Computed values

| crystal | space group | method | remark | bulk modulus [GPa] | measured |
|---|---|---|---|---|---|
| Ti2Ir2BiSb | P-4m2 | DFT (LDA) | - | 171 | - |
| orthorhombic TaNi5 | Cmmm, orthorhombic | PET-OMat-S (machine-learned potential) | - | 206 | - |
| monoclinic MgZn2C3N6 | C2/m, monoclinic | DFT-PBEsol | doubtful: it relaxed to a cell whose proportions differ from the given one's by over 8% | 116 | - |
| trigonal Mg3Cu2ZnSi2 | P3m1, trigonal | DFT-PBEsol | - | 54 | - |
| hexagonal LiBaAs | P-6m2, hexagonal | PET-OMAD-S (machine-learned potential) | - | 35 | - |
| orthorhombic Y2AgHgGa4Al2 | C222, orthorhombic | DFT-HSE06 | - | 83 | - |
| trigonal Hf2Ru3Sn | P-3m1, trigonal | PET-OMat-S (machine-learned potential) | - | 192 | - |
| trigonal AuMgBi | P3m1, trigonal | PET-OMat-S (machine-learned potential) | - | 43 | - |
| orthorhombic In4GaSb5 | Imm2, orthorhombic | PET-OMAD-S+D3(BJ) (machine-learned potential) | - | 48 | - |
| hexagonal Ti4AsN2S | P-6m2, hexagonal | MACE-MPA-0 (machine-learned potential) | - | 201 | - |
| LaAlSeS | Pm | DFT (LDA) | - | 73 | - |
| tetragonal BaAuIn3 | I4mm, tetragonal | DFT-PBEsol | - | 53 | - |
| cubic MgO | Fm-3m, cubic | DFT (LDA) | - | 173 | bulk modulus = 167 GPa (300 K) |
| monoclinic CsLiAgCl2I | P2_1, monoclinic | PET-MAD-S 1.6 (machine-learned potential) | - | 10 | - |
| tetragonal BaRhCoAs2 | I-4m2, tetragonal | DFT-HSE06 | - | 87 | - |
| V3PdN | Pm-3m | DFT (LDA) | - | 266 | - |